Q: What does HISS give for tetragonal FePt₂Ni [P4/mmm] (+1.5% biaxial strain parallel to (001), zero out-of-plane strain)?
A: The calculated band gap is 0.00 eV.